Formula; Symmetry; System; Theory; Remark; Result
Be3Pb3S2Se4; Cm, No. 8; uniaxially strained by +1.5% along [010]; TASK; doubtful; me* 1.06 m₀
MoHf2As6; C222, No. 21; -; r2SCAN; -; calculated band-gap energy 0.00 eV
ZnGa2Se4; Fd-3m; -4.5% uniaxial strain along [110]; PBEsol; -; mean atomic volume 21.2 A^3/atom
AlNa2H5; P4/mmm, No. 123; -; r²SCAN0; -; mean atomic volume 11.9 A^3/atom
CaMn2C2; Fddd; no spin; LDA; -; DOS within ~0.2 eV of EF 1.119 states/eV per atom
CdCaOS; P63mc, No. 186; uniaxially strained by +1% along [0001]; LDA; -; me* 0.25 m₀
Al2Ni8P; Immm, No. 71; uniaxially strained by +2.4% along [100]; r2SCAN; -; "maximum first-shell bond length around phosphorus 2.408 angstrom; average transverse strain -0.550 %"
Ge3Si3C4; Imm2, No. 44; -; r2SCAN; -; "unit-cell parameter a 3.256 angstrom; unit-cell edge length b 3.315 angstrom; unit cell dimension c 23.84 angstrom; theoretical density 4.519 g/cm3; mean nearest-neighbour distance 1.958 angstrom; distance from carbon to the closest atom in its first coordination shell 1.924 angstrom"
TeSe3O; P1, No. 1; +4.5% [010] uniaxial strain, lateral dimensions fixed; B3PW91; -; calculated direct band gap 2.293 eV
Fe7Nb6 μ phase; -; -; PBEsol; -; total magnetic moment per atom 0.56 Bohr magnetons per atom
CdMnPbF6; P312, No. 149; -; HSE06; -; total magnetic moment per atom 0.56 Bohr magnetons per atom
WNbTa6C4N4; Fmm2, No. 42; uniaxially strained by +1% along [010]; PBEsol; -; "DOS within ~0.4 eV of EF 0.440 states/eV per atom; strain energy 1.637 meV/atom; uniaxial stress (+ tensile, − compressive) 4.852 GPa"